Computed values

L10-ordered MnGa(1 1 0), film 3.8 angstroms in thickness by PBE => electron work function 4.37 eV
Bi2SSeTe, atomically thin sheet by r2SCAN (remark: doubtful) => electron affinity 4.84 eV
Co2NiSi6 (Immm), (110) surface, 9.2 Å film by LDA (remark: doubtful) => density of states within about 0.2 eV of the Fermi energy 0.359 states/eV per atom
PtS2 (No. 164), atomically thin sheet, 1L by PET-OMat-S+D3(BJ) (machine-learned potential) => formation energy from the elements -0.35 eV atom⁻¹
GeSSe (No. 156), atomically thin sheet, 2-layer by r2SCAN+D3(BJ) => cleavage energy E_cl 0.33 J m⁻²
MoReS2Te2 (Imm2), (110) surface, 15.0 Å film by PBEsol => electron work function 4.75 eV
SiSe2 (No. 15), iron dopant on a silicon site, 1/12 substitution by HSE06 => calculated energy of the lowest unoccupied state relative to the highest occupied state 0.774 eV, net spin magnetic moment per cell 4 Bohr magnetons, maximum local spin moment 3.502 Bohr magnetons
Ta2Si (I4/mcm), (101) surface, 9.8 Å film by LDA => electron work function 3.99 eV
Pd6Ge2Si (No. 189) by PBE => lowest optical-branch frequency at the BZ center (negative for an imaginary mode) 59.19 cm-1
Zr3Ta3Al2C4 (No. 164) by LDA (remark: doubtful: it includes the strain energy of another functional's geometry) => formation energy from the elements -0.73 eV atom⁻¹
AuCuAl4(1 1 0) (No. 67), film 4.4 angstroms in thickness by PBEsol => γ_surf 1.15 J m⁻²
ordered Sr0.5Ca0.5TiO3(1 0 0) (No. 121), film 10.9 angstroms in thickness by r2SCAN => electron affinity 3.50 eV